{"compound": "tetragonal Ti₅Si₄(001)/cubic RuGe(100) stack", "method": "r2SCAN+rVV10 with HSE06 band edges", "remark": "this method failed a lab check: a barrier's change between two metals on one substrate", "electron injection barrier [eV]": 0.324, "hole injection barrier [eV]": 0.226}